First-principles data

Task: estimate the DFT-LDA result for the (100) surface of Ti$_{2}$NbGe$_{2}$ (P4/mbm, no. 127) (13.6 Å thick film).
Answer: work function 4.4 eV

Q: What does r2SCAN meta-GGA give for the (100) surface of CaMgSb$_{2}$ (Pmmn, no. 59) (6.5 Å thick film)?
A: The work function is 4.3 eV.

Task: estimate the r2SCAN meta-GGA result for the (110) surface of CaLaZn (I4mm) (7.6 Å film).
Answer: work function 2.8 eV

Task: estimate the HSE06 hybrid DFT result for a (110) film of Ni3InAl2 (about 8 Å thick (on the ordered crystal's own axes), with Mg for the outermost Al).
Answer: work function 4.2 eV

Q: What does DFT (PBEsol) give for the (10$\bar{1}$0) surface of YbZnSn (P6$_{3}$mc, no. 186) (8.0 Å thick film)?
A: The work function is 4.4 eV.

Task: estimate the HISS+SOC result for the (110) surface of ScHfRuCo (F$\bar{4}$3m, no. 216) (4.4 Å thick film).
Answer: work function 3.8 eV

Task: estimate the vdW-DF3-opt1 result for the (110) surface of Au$_{3}$Sn$_{2}$Sb$_{2}$ (C2/m, no. 12) (12.1 Å thick film).
Answer: work function 4.7 eV

Q: What does TASK give for the (11-20) surface of Ti4InC2P (P-6m2) (7.8 Å film)?
A: The work function is 3.3 eV.

In experiments on Ti (phase not stated), the work function is 4.16 eV (thermal work function, thermionic).
Q: What does r2SCAN meta-GGA give for the (10$\bar{1}$1) surface of ω-titanium (6.8 Å thick film)?
A: The work function is 4.1 eV.

Q: What does DFT (PBEsol) give for a film with its surfaces parallel to the (100) planes of YRh$_{2}$B$_{2}$C (thickness ≈ 8 Å, Ir substituted for the outermost Rh)?
A: The work function is 4.7 eV.

Q: What does r2SCAN meta-GGA give for the (110) surface of Ir$_{2}$AuZn$_{3}$ (P4/mmm, no. 123) (6.5 Å thick film)?
A: The work function is 5.0 eV.

Q: What does HSEsol give for a film with its surfaces parallel to the (10$\bar{1}$1) planes of MgPd$_{6}$Ga$_{8}$ (~12 Å thick, indexed on the ordered crystal's axes)?
A: The work function is 4.5 eV.

Q: What does r2SCAN+rVV10 give for the (100) surface of Ti$_{4}$Mo (I4/m, no. 87) (10.7 Å thick film)?
A: The work function is 3.8 eV.

Q: What does DFT (PBEsol) give for the (010) surface of Sc6As2S (C2/m) (5.6 Å film)?
A: The work function is 3.4 eV.

Task: estimate the HSEsol result for the (001) surface of La$_{4}$GeSb (P2$_{1}$/m, no. 11) (8.6 Å thick film).
Answer: work function 3.6 eV

Task: estimate the DFT (PBEsol) result for the (11$\bar{2}$0) surface of Hf$_{4}$GeC$_{2}$Bi (P$\bar{6}$m2, no. 187) (6.7 Å thick film).
Answer: work function 3.7 eV

Task: estimate the HSE06+D3(BJ) result for a sheet of Zr2TaS6 (C2/m) (2 layers) (remark: doubtful).
Answer: work function 5.3 eV

Q: What does DFT (PBEsol) give for the (10$\bar{1}$0) surface of Ti$_{3}$Ni$_{3}$Ge$_{2}$Si (P$\bar{6}$2m, no. 189) (21.3 Å thick film)?
A: The work function is 3.8 eV.

Task: estimate the HSE06 hybrid DFT result for the (100) surface of LaHfNbN$_{3}$ (P2$_{1}$/m, no. 11) (5.6 Å thick film).
Answer: work function 2.7 eV

Task: estimate the HSE06 hybrid DFT result for the (110) surface of MgRh$_{3}$In$_{2}$ (P4/mmm, no. 123) (9.0 Å thick film).
Answer: work function 4.3 eV

Q: What does DFT (PBEsol) give for the (111) surface of L12 Cu$_{3}$Zn (8.4 Å thick film)?
A: The work function is 4.9 eV.

Q: What does r2SCAN meta-GGA give for the (11$\bar{2}$0) surface of SrLaAg$_{2}$Ge$_{2}$ (P$\bar{3}$m1, no. 164) (6.8 Å thick film)?
A: The work function is 3.7 eV.

Task: estimate the DFT-LDA result for the (110) surface of HfZrAg (I4mm, no. 107) (11.3 Å thick film).
Answer: work function 4.0 eV

Q: What does HISS give for a sheet of SnSb3Te6 (Cm) (2 layers)?
A: The work function is 5.1 eV.